Computed values

Q: What does PBE give for Hf1 Li2 O3 (C2/m, No. 12) ((001) plane strained biaxially by +1%)?
A: The strain energy is 2.143 meV/atom and the ⟨σ$_{∥}$⟩ (tension positive) is 3.074 GPa.

Task: estimate the PET-MAD-S 1.6 (machine-learned potential) result for Nb1 P1 (P-6m2, No. 187) ((0001) plane strained biaxially by -1.5%).
Answer: strain energy 6.274 meV/atom and ⟨σ$_{∥}$⟩ (tension positive) -4.261 GPa

Task: estimate the PBE result for Ga-jadeite (NaGaSi$_{2}$O$_{6}$) (+2.25% strain applied along the [010] axis).
Answer: strain energy 2.328 meV/atom and uniaxial stress (+ tensile, − compressive) 3.243 GPa

Q: What does GFN1-xTB (tight binding) give for Ge5 Si7 (P3m1, No. 156) (-1.5% biaxial (10-10) strain at constant perpendicular cell length)?
A: The strain energy is 6.376 meV/atom and the ⟨σ$_{∥}$⟩ (tension positive) is -3.066 GPa.

Task: estimate the PBEsol result for ordered Hf$_{0.5}$Zr$_{0.5}$SnSe$_{4}$ (C2, No. 5) ((010) plane strained biaxially by -3%).
Answer: strain energy 2.526 meV/atom and ⟨σ$_{∥}$⟩ (tension positive) -0.428 GPa

Task: estimate the bond-order (force field) result for ordered CdSe$_{0.2}$Te$_{0.8}$ (R3m, No. 160) ((0001) plane strained biaxially by -1.6%).
Answer: strain energy 3.842 meV/atom and ⟨σ$_{∥}$⟩ (tension positive) -1.198 GPa

Task: estimate the SevenNet-0 (machine-learned potential) result for In1 N3 Sc2 (C2/m, No. 12) ((001) plane strained biaxially by -2.4%).
Answer: strain energy 15.42 meV/atom and ⟨σ$_{∥}$⟩ (tension positive) -9.104 GPa

Task: estimate the PET-OMat-S (machine-learned potential) result for In3Al4P3As4 (R3m) (+1.6% uniaxial strain along [0001]).
Answer: strain energy 2.224 meV/atom and uniaxial stress (+ tensile, − compressive) 1.783 GPa

Task: estimate the EAM (force field) result for Al4 Cu15 (P4/mmm, No. 123) (+4.5% biaxial (001) strain at constant perpendicular cell length).
Answer: strain energy 42.30 meV/atom and ⟨σ$_{∥}$⟩ (tension positive) 11.46 GPa

Task: estimate the PET-OMAD-S (machine-learned potential) result for PtIr2Al6 (Pmmm) (+0.5% biaxial strain in the (001) plane).
Answer: strain energy 0.910 meV/atom and ⟨σ$_{∥}$⟩ (tension positive) 1.688 GPa

Task: estimate the PET-OMat-S+D3(BJ) (machine-learned potential) result for ScGaO3 (C2/m) (-3% uniaxial strain along [100]).
Answer: strain energy 5.029 meV/atom and uniaxial stress (+ tensile, − compressive) -4.435 GPa

Q: What does r2SCAN give for cubic Cs$_{3}$AlF$_{6}$ (-1% strain applied along the [110] axis)?
A: The strain energy is 0.138 meV/atom and the uniaxial stress (+ tensile, − compressive) is -0.222 GPa.

Task: estimate the MACE-MPA-0 (machine-learned potential) result for Co8 Ir1 Rh1 (P3m1, No. 156) ((0001) plane strained biaxially by +0.75%).
Answer: strain energy 2.001 meV/atom and ⟨σ$_{∥}$⟩ (tension positive) 3.517 GPa

Task: estimate the SevenNet-0 (machine-learned potential) result for Ni3 O6 Te1 (R3, No. 146) ((0001) plane strained biaxially by -2%).
Answer: strain energy 6.876 meV/atom and ⟨σ$_{∥}$⟩ (tension positive) -5.217 GPa

Q: What does PBEsol give for In2 N7 Sc5 (I4/mmm, No. 139) (-2.25% biaxial (001) strain at constant perpendicular cell length)?
A: The strain energy is 20.32 meV/atom and the ⟨σ$_{∥}$⟩ (tension positive) is -12.90 GPa.

Task: estimate the CHGNet 0.3.0+D3(BJ) (machine-learned potential) result for ordered AlSb$_{0.25}$As$_{0.75}$ (P-43m, No. 215) (+1.5% strain applied along the [001] axis).
Answer: strain energy 0.129 meV/atom and uniaxial stress (+ tensile, − compressive) 0.110 GPa

Task: estimate the PBE result for BiSbO4 (Cmmm) (+0.8% uniaxial strain along [001]).
Answer: strain energy 0.641 meV/atom and uniaxial stress (+ tensile, − compressive) 1.714 GPa

Q: What does PET-MAD-S 1.6 (machine-learned potential) give for ordered Na$_{0.75}$Li$_{0.25}$NbO$_{3}$ (C2, No. 5) ((001) plane strained biaxially by +1.5%)?
A: The strain energy is 4.575 meV/atom and the ⟨σ$_{∥}$⟩ (tension positive) is 3.616 GPa.

Task: estimate the MACE-MPA-0 (machine-learned potential) result for cuprite (Cu$_{2}$O) (-2% strain applied along the [110] axis).
Answer: strain energy 0.369 meV/atom and uniaxial stress (+ tensile, − compressive) -0.428 GPa

Q: What does PET-OMAD-S (machine-learned potential) give for Cd1 Mg3 S3 Se3 Zn2 (P31m, No. 157) (-2.4% strain applied along the [0001] axis)?
A: The strain energy is 2.788 meV/atom and the uniaxial stress (+ tensile, − compressive) is -1.506 GPa.

Q: What does PET-OMAD-S (machine-learned potential) give for C1 N2 Ti3 (Immm, No. 71) ((001) plane strained biaxially by -1.6%)?
A: The strain energy is 8.966 meV/atom and the ⟨σ$_{∥}$⟩ (tension positive) is -9.735 GPa.

Task: estimate the LDA result for Ge1 Sb1 Sc1 Te4 (Cmme, No. 67) ((001) plane strained biaxially by +0.8%).
Answer: strain energy 1.071 meV/atom and ⟨σ$_{∥}$⟩ (tension positive) 0.670 GPa

Q: What does PET-MAD-S 1.6 (machine-learned potential) give for matlockite-type SrFCl ((001) plane strained biaxially by +2.4%)?
A: The strain energy is 4.941 meV/atom and the ⟨σ$_{∥}$⟩ (tension positive) is 1.607 GPa.

Q: What does CHGNet 0.3.0+D3(BJ) (machine-learned potential) give for ordered MoSe$_{0.5}$Te$_{1.5}$ (P3m1, No. 156) ((0001) plane strained biaxially by -1.5%)?
A: The strain energy is 5.150 meV/atom and the ⟨σ$_{∥}$⟩ (tension positive) is -2.321 GPa.